At the DFT-PBEsol level, YSc<sub>3</sub>Al<sub>2</sub>N<sub>6</sub> (space group #10) shows a lowest optical-branch frequency at the BZ center (negative for an imaginary mode) of 77.29 cm⁻¹.
At the DFT-PBEsol level, Cu<sub>2</sub>CdCl<sub>4</sub> (space group #111) (fixed Cu<sub>2</sub>ZnCl<sub>4</sub> cell) shows a lowest optical-branch frequency at the BZ center (negative for an imaginary mode) of 32.60 cm⁻¹.
According to DFT-PBEsol, ZrIrCoAl (space group F-43m) (+1.2% biaxial strain in the (001) plane) has a lowest optical-branch frequency at the BZ center (negative for an imaginary mode) of 158.3 cm⁻¹.
At the SevenNet-0 (machine-learned potential) level, Pd<sub>6</sub>Au<sub>2</sub>CdAg<sub>3</sub> (space group #107) shows a G<sub>H</sub> of 24.97 GPa, a Hill Young's modulus E<sub>H</sub> of 70.25 GPa, a stiffness matrix element C11 of 148.2 GPa, a stiffness matrix element C12 of 101.8 GPa, a stiffness matrix element C13 of 123.3 GPa and a stiffness matrix element C33 of 142.7 GPa.
According to PET-MAD-S 1.6+D3(BJ) (machine-learned potential), ZnGa<sub>2</sub>S<sub>2</sub>Te<sub>2</sub> (space group #1) has a bulk modulus of 43 GPa.
At the DFT (LDA) level, PSeCl (space group #156) (fixed AsSeCl cell) shows a lowest optical-branch frequency at the BZ center (negative for an imaginary mode) of 95.57 cm⁻¹.
According to DFT (r2SCAN), In4GaAsP4 (space group Imm2) has an E<sub>f</sub> of -0.38 eV per atom.
At the PET-MAD-S 1.6 (machine-learned potential) level, CsRbLi<sub>2</sub>S<sub>2</sub> (space group #99) shows a lowest optical-branch frequency at the BZ center (negative for an imaginary mode) of 65.96 cm⁻¹.
At the hybrid DFT (HSE06) level, CsInSe2 (space group I-4m2) shows a calculated band gap of 1.99 eV. When CsInSe2 (phase not stated) is measured, the band gap is 2.81 eV.
According to SevenNet-l3i5 (machine-learned potential), CaAlSi (space group #109) (remark: without LO-TO splitting) has a highest phonon wavenumber at q = 0 (without LO–TO splitting) of 397 cm⁻¹.
At the DFT (LDA) level, TiSi3C4 (space group P-4m2) shows an E<sub>f</sub> of -0.14 eV per atom.
According to HSE12s, HfSnGe2O8 (space group I-4) has a calculated band gap of 4.65 eV.